Computed values

## the gas-phase dissociative electron attachment e⁻ + SbH2(SiMe3) → SbH2 + SiMe3⁻
ωB97M-V//ωB97X-D3(BJ) results
remark: not checked against measurements
thermodynamic threshold (T = 0 K): 1.73 eV

## reaction W(OH)$_{2}$(g) + e⁻ → W(OH)⁻(g) + OH(g)
PBE0-D3(BJ)//ωB97X-D3(BJ) results
remark: not checked against measurements; a ground state's spin is unsure
thermodynamic threshold (T = 0 K): 4.37 eV

## Cu(OH)⁺ + OH + 2e⁻ channel in electron ionization of gas-phase Cu(OH)$_{2}$
r2SCAN-D4//ωB97X-D3(BJ) results
remark: not checked against measurements
thermodynamic threshold (T = 0 K): 12.57 eV

## NH$_{2}$⁺ + SnCl(NH$_{2}$)$_{2}$ + 2e⁻ fragmentation channel of gas-phase SnCl(NH$_{2}$)$_{3}$ under electron impact
CCSD(T)//ωB97X-D3(BJ) results
remark: not checked against measurements
thermodynamic threshold (T = 0 K): 14.29 eV

## the gas-phase dissociative ionization e⁻ + BCl2 → BCl⁺ + Cl + 2 e⁻
ωB97M-V//ωB97X-D3(BJ) results
remark: not checked against measurements
thermodynamic threshold (T = 0 K): 13.32 eV

## CFClI⁺ formation from gas-phase CFCl$_{2}$I (e⁻ + CFCl$_{2}$I → CFClI⁺ + Cl + 2e⁻)
ωB97M-V//ωB97X-D3(BJ) results
thermodynamic threshold (T = 0 K): 11.03 eV

## gas-phase ion-pair formation e⁻ + IrCp(PMe3) → Ir(PMe3)⁺ + Cp⁻ + e⁻
ωB97M-V//ωB97X-D3(BJ) results
remark: not checked against measurements
thermodynamic threshold (T = 0 K): 7.97 eV

## dissociative ionization of gaseous GeH$_{2}$FCl into GeH$_{2}$Cl + F⁺ + 2 e⁻ by electron impact
CCSD(T)//ωB97X-D3(BJ) results
remark: not checked against measurements
thermodynamic threshold (T = 0 K): 22.77 eV

## gas-phase dissociative ionization e⁻ + HfCp(NH2)2 → HfCp(NH2) + NH2⁺ + 2 e⁻
r2SCAN-D4//ωB97X-D3(BJ) results
remark: not checked against measurements
thermodynamic threshold (T = 0 K): 15.53 eV

## gas-phase dissociative electron attachment e⁻ + Pd(allyl)(NH2) → Pd(allyl) + NH2⁻
PBE0-D3(BJ)//ωB97X-D3(BJ) results
remark: not checked against measurements
thermodynamic threshold (T = 0 K): 2.30 eV

## reaction SnH$_{2}$(C$_{2}$H$_{4}$)(g) + e⁻ → SnH$_{2}$⁻(g) + C$_{2}$H$_{4}$(g)
ωB97M-V//ωB97X-D3(BJ) results
remark: not checked against measurements
thermodynamic threshold (T = 0 K): -0.63 eV

## gas-phase dissociative electron attachment e⁻ + SiEt(NMe2) → Si(NMe2)⁻ + C2H5
CCSD(T)//ωB97X-D3(BJ) results
remark: not checked against measurements; a ground state's spin is unsure
thermodynamic threshold (T = 0 K): 2.75 eV

## gas-phase dissociative ionization e⁻ + Zr(MeCp)(OMe) → Zr(OMe) + MeCp⁺ + 2 e⁻
B2GP-PLYP-D3(BJ)//ωB97X-D3(BJ) results
remark: not checked against measurements; spin-contaminated; a ground state's spin is unsure
thermodynamic threshold (T = 0 K): 12.48 eV

## gas-phase dissociative ionization e⁻ + Hf(OiPr)4 → Hf(OiPr)3 + OiPr⁺ (rearranged) + 2 e⁻
B2GP-PLYP-D3(BJ)//ωB97X-D3(BJ) results
remark: not checked against measurements
thermodynamic threshold (T = 0 K): 10.89 eV

## gas-phase dissociative ionization e⁻ + HiPr-amd → (CH3)2CHNC(CH3)NH + iPr⁺ + 2 e⁻, parent molecule: N,N'-diisopropylacetamidine
ωB97M-V//ωB97X-D3(BJ) results
thermodynamic threshold (T = 0 K): 10.64 eV

## gas-phase dissociative ionization e⁻ + OMCTS → C7H21O4Si4⁺ (SMILES C[Si]1O[Si](C)(C)O[Si](C)(C)O[Si](C)(C)O1) + CH3 + 2 e⁻, parent molecule: octamethylcyclotetrasiloxane
r2SCAN-D4//ωB97X-D3(BJ) results
remark: not checked against measurements
thermodynamic threshold (T = 0 K): 9.41 eV